Computed values

Q: What does rev-vdW-DF2//r²SCAN+rVV10 give for F/ZrN(100) with 2.4 F atoms nm⁻² adsorbed on the originally clean surface (lateral cell area of 0.84 nm²)?
A: The electronic work function is 4.11 eV and the work function change relative to the unmodified surface is 1.39 eV.

Task: estimate the RPBE//r²SCAN+rVV10 result for bare Ir(100) following sulfur adsorption, 13.6 × 10¹⁴ cm⁻² S added (lateral cell area of 1.18 nm²) (remark: a rebuilt layer, which a real surface needn't reach; r2SCAN+rVV10 missed its lab check on level shifts).
Answer: electronic work function 5.03 eV and work function change relative to the unmodified surface -0.37 eV

Task: estimate the PBEsol on rescaled r²SCAN geometries result for a freestanding [111]-oriented nanowire, 0.81 nm in diameter, of OsAl intermetallic [Pm-3m] (modeled as a periodic Al10Os10 cell of 20 atoms) (remark: this method missed its lab check on elements' work functions; partly reconstructed from the ideal cut).
Answer: workfunction ϕ 4.85 eV

Q: What does r²SCAN+rVV10 give for bare Ag(111) following nitrogen adsorption, 4.6 × 10¹⁴ cm⁻² N added (lateral cell area of 0.86 nm²) (remark: a rebuilt layer, which a real surface needn't reach; this method missed its lab check on level shifts)?
A: The electronic work function is 4.79 eV and the work function change relative to the unmodified surface is 0.29 eV.

Q: What does rev-vdW-DF2//r²SCAN+rVV10 give for bare Rh(111) following iodine adsorption, 4.0 × 10¹⁴ cm⁻² I added (lateral cell area of 0.75 nm²) (remark: r2SCAN+rVV10 missed its lab check on level shifts; r2SCAN+rVV10's magnetism here may be an artefact)?
A: The electronic work function is 4.45 eV and the work function change relative to the unmodified surface is -1.00 eV.

Task: estimate the rev-vdW-DF2//r²SCAN+rVV10 result for a rearranged form of bare C54-TiSi2(001), after adsorbing 0.6 O per nm² (1.57 nm² cell) (remark: a rebuilt layer, which a real surface needn't reach).
Answer: electronic work function 4.59 eV and work function change relative to the unmodified surface 0.00 eV

Task: estimate the r2SCAN meta-GGA result for a free-standing (100) nanofilm (thickness 1.35 nm) of hafnium nitride (HfN) [Fm-3m] (6-atomic-layer-thick film) (remark: this method missed its lab check on elements' work functions).
Answer: workfunction ϕ 2.09 eV

Q: What does RPBE on rescaled r²SCAN geometries give for a free-standing (111) nanofilm (thickness 1.78 nm) of osmium monosilicide (OsSi) [Pm-3m] (atomic layers: 21, termination: Si on both faces) (remark: this method missed its lab check on elements' work functions)?
A: The workfunction ϕ is 4.94 eV.

Task: estimate the rev-vdW-DF2 result for an EtCp adlayer on Co/Si-terminated CoSi2(110) (simulation cell of 1.21 nm² in the surface plane).
Answer: Φ(θ = 3.3 nm⁻²) 3.43 eV, Δq_Bader per adsorbate (mean, negative for electron gain) at 3.3 nm⁻² -1.21 e, Φ(θ = 4.9 nm⁻²) 3.75 eV and Δq_Bader per adsorbate (mean, negative for electron gain) at 4.9 nm⁻² -0.62 e

Q: What does r²SCAN+rVV10 give for NbN(100), bare before modification, with each of 5.2 N per nm² replaced by 3 Cl (lateral cell area of 0.78 nm²) (remark: a rebuilt layer, which a real surface needn't reach; the slab may be too thin)?
A: The electronic work function is 5.51 eV and the work function change relative to the unmodified surface is 2.33 eV.

Task: estimate the PBEsol on rescaled r²SCAN geometries result for a freestanding [100]-oriented nanowire, 1.32 nm in diameter, of ScAl intermetallic [Pm-3m] (modeled as a periodic Al12Sc12 cell of 24 atoms) (remark: this method missed its lab check on elements' work functions).
Answer: workfunction ϕ 3.61 eV

Q: What does r2SCAN meta-GGA give for a freestanding [001]-oriented nanowire, 0.58 nm in diameter, of hafnium disilicide (HfSi2) [Cmcm] (modeled as a periodic Hf2Si4 cell of 6 atoms) (remark: this method missed its lab check on elements' work functions)?
A: The workfunction ϕ is 4.17 eV.

Q: What does rev-vdW-DF2 give for CH2CHCH2 adlayer on Al-terminated NiAl(100) (simulation cell of 1.0 nm² in the surface plane)?
A: The Φ(θ = 4.0 nm⁻²) is 4.28 eV, the Δq_Bader per adsorbate (mean, negative for electron gain) at 4.0 nm⁻² is -1.64 e, the Φ(θ = 5.0 nm⁻²) is 4.43 eV, the Δq_Bader per adsorbate (mean, negative for electron gain) at 5.0 nm⁻² is -1.43 e, the Φ(θ = 6.0 nm⁻²) is 4.53 eV and the Δq_Bader per adsorbate (mean, negative for electron gain) at 6.0 nm⁻² is -1.11 e.

Q: What does rev-vdW-DF2 give for CH3C/η2-CuAl(001) (Al/Cu-terminated, b < c < a setting) (simulation cell of 1.23 nm² in the surface plane) (remark: the surface itself rearranges)?
A: The Φ(θ = 4.9 nm⁻²) is 4.02 eV, the Δq_Bader per adsorbate (mean, negative for electron gain) at 4.9 nm⁻² is -1.65 e, the Φ(θ = 5.7 nm⁻²) is 3.98 eV, the Δq_Bader per adsorbate (mean, negative for electron gain) at 5.7 nm⁻² is -1.62 e, the Φ(θ = 8.1 nm⁻²) is 4.02 eV and the Δq_Bader per adsorbate (mean, negative for electron gain) at 8.1 nm⁻² is -1.62 e.

Q: What does RPBE on rescaled r²SCAN geometries give for a free-standing 0.47 nm diameter [100] nanowire of Al3Hf [I4/mmm] (D022 structure, 4 atoms per repeat, as Al3Hf) (remark: this method missed its lab check on elements' work functions)?
A: The workfunction ϕ is 3.82 eV.

Q: What does RPBE on rescaled r²SCAN geometries give for a free-standing (01-12) nanofilm (thickness 0.63 nm) of Pt2Al3 intermetallic [P-3m1] (9-atomic-layer-thick film) (remark: this method missed its lab check on elements' work functions)?
A: The workfunction ϕ is 4.33 eV.

Task: estimate the r2SCAN meta-GGA result for a freestanding [2-1-10]-oriented nanowire, 0.59 nm in diameter, of tantalum disilicide (TaSi2) [P6222] (modeled as a periodic Ta3Si6 cell of 9 atoms) (remark: this method missed its lab check on elements' work functions; partly reconstructed from the ideal cut).
Answer: workfunction ϕ 4.39 eV

Task: estimate the rev-vdW-DF2 result for NO adlayer/Al-terminated D0₂₃-ZrAl3(110) (simulation cell of 1.47 nm² in the surface plane) (remark: the surface itself rearranges; at best metastable in rev-vdW-DF2; lies above a mixture of thinner and denser layers in rev-vdW-DF2).
Answer: Φ(θ = 6.8 nm⁻²) 5.14 eV

Task: estimate the rev-vdW-DF2 result for adsorbed CN on the Al/Ru-terminated (110) surface of RuAl (simulation cell of 1.01 nm² in the surface plane) (remark: lies above a mixture of thinner and denser layers in rev-vdW-DF2).
Answer: Φ(θ = 8.9 nm⁻²) 7.10 eV and Δq_Bader per adsorbate (mean, negative for electron gain) at 8.9 nm⁻² -0.84 e

Task: estimate the r2SCAN meta-GGA result for a free-standing (010) nanofilm (thickness 0.17 nm) of palladium monosilicide (PdSi) [Pnma] (number of atomic layers N = 1) (remark: this method missed its lab check on elements' work functions; as cut, the layer is separate chains rather than a bonded sheet; partly reconstructed from the ideal cut).
Answer: workfunction ϕ 4.70 eV

Task: estimate the RPBE//r²SCAN+rVV10 result for initially bare Au(100), after adsorbing 23.8 F per nm² (1.34 nm² cell) (remark: a rebuilt layer, which a real surface needn't reach; r2SCAN+rVV10 missed its lab check on level shifts).
Answer: electronic work function 7.34 eV and work function change relative to the unmodified surface 2.49 eV

Q: What does RPBE on rescaled r²SCAN geometries give for a free-standing (100) nanofilm (thickness 1.28 nm) of nickel monosilicide (NiSi) [Pnma] (20 atomic planes, both surfaces ending in Si 0.87 Å above the adjacent Ni plane as cut, ordered Cl overlayer adsorbed on the upper surface at a coverage of 5.4 atoms nm⁻²) (remark: this method missed its lab check on elements' work functions)?
A: The average work function of the top and bottom surfaces is 4.63 eV.

Q: What does RPBE on rescaled r²SCAN geometries give for a freestanding [10-10]-oriented nanowire, 0.56 nm in diameter, of Al3Ir intermetallic [P63/mmc] (modeled as a periodic Al9Ir3 cell of 12 atoms) (remark: this method missed its lab check on elements' work functions; partly reconstructed from the ideal cut; counted from a Fermi level inside its gap)?
A: The workfunction ϕ is 4.08 eV.

Q: What does r²SCAN+rVV10 give for one Hf atom on a substrate-free 1T-TiS2 single layer with an isolated S vacancy in the upper atomic plane of S (adatom arriving from the upper side, at its relaxed position, 47-atom periodic layer)?
A: The φ on the metal-atom side is 4.94 eV.

Task: estimate the r²SCAN+rVV10 result for bare W(100) following fluorine adsorption, 20.0 × 10¹⁴ cm⁻² F added (lateral cell area of 0.80 nm²) (remark: a rebuilt layer, which a real surface needn't reach; r2SCAN+rVV10's magnetism here may be an artefact; this method missed its lab check on level shifts).
Answer: electronic work function 5.97 eV and work function change relative to the unmodified surface 1.54 eV

Task: estimate the RPBE//r²SCAN+rVV10 result for bare Nb(110) following fluorine adsorption, 1.1 × 10¹⁴ cm⁻² F added (lateral cell area of 0.92 nm²) (remark: r2SCAN+rVV10 missed its lab check on level shifts).
Answer: electronic work function 4.32 eV and work function change relative to the unmodified surface -0.06 eV

Task: estimate the r²SCAN+rVV10 result for bare Ru(10-10) following sulfur adsorption, 8.7 × 10¹⁴ cm⁻² S added (lateral cell area of 0.92 nm²) (remark: r2SCAN+rVV10's magnetism here may be an artefact; this method missed its lab check on level shifts).
Answer: electronic work function 5.31 eV and work function change relative to the unmodified surface 0.45 eV

Task: estimate the r2SCAN meta-GGA result for a free-standing (10-10) nanofilm (thickness 0.44 nm) of ditantalum nitride (Ta2N) [P-3m1] (atomic layers: 5, termination: Ta on both faces, as-cut spacing to next Ta layer: 0.89 Å) (remark: this method missed its lab check on elements' work functions).
Answer: workfunction ϕ 4.57 eV

Q: What does PBEsol on rescaled r²SCAN geometries give for a free-standing (11-20) nanofilm (thickness 1.13 nm) of molybdenum phosphide (MoP) [P-6m2] (7-atomic-layer slab, ordered N adsorption on the top side at a coverage of 5.6 × 10¹⁴ atoms/cm²) (remark: this method missed its lab check on elements' work functions)?
A: The average work function of the top and bottom surfaces is 4.88 eV.

Task: estimate the r2SCAN meta-GGA result for a free-standing 0.64 nm diameter [2-1-10] nanowire of Re [P63/mmc] (6 atoms per repeat) (remark: this method missed its lab check on elements' work functions).
Answer: workfunction ϕ 4.28 eV